Calculated properties

DFT (r2SCAN) predicts that MoRu7 in P-6m2 has a rigidity modulus of 196 GPa and a Young's modulus of 490 GPa.